Computed values

## AlB2-type TaB2 (space group P6/mmm), -1.2% uniaxial strain along [11-20]
DFT (r2SCAN) results
D(E) averaged from about 0.2 eV below to about 0.2 eV above E_F: 0.329 states/eV per atom
⟨v_F⟩: 8.993 10⁵ m/s
ħω_p (directional average): 9.364 eV
⟨ρλ⟩ (orientational average): 5.789 10⁻¹⁶ Ω m²
strain-induced change in total energy: 2.134 meV atom⁻¹
uniaxial stress (tension positive): -6.388 GPa

## tetragonal As2CaPd2 (space group #139), keeping the SrPd2As2 lattice
DFT (r2SCAN) results
D(E) averaged from about 0.2 eV below to about 0.2 eV above E_F: 0.380 states/eV per atom

## WMo3N4 (space group P-6m2)
DFT (r2SCAN) results
D(E) averaged from about 0.2 eV below to about 0.2 eV above E_F: 0.334 states/eV per atom
VRH shear modulus G: 236.4 GPa
Young's modulus (Voigt–Reuss–Hill average): 585.4 GPa
elastic tensor component C11: 662.4 GPa
elastic tensor component C12: 214.0 GPa
elastic tensor component C13: 209.6 GPa

## α-Zr (space group #194)
DFT-LDA results
D(E) averaged from about 0.2 eV below to about 0.2 eV above E_F: 1.038 states/eV per atom
⟨v_F⟩: 3.337 10⁵ m/s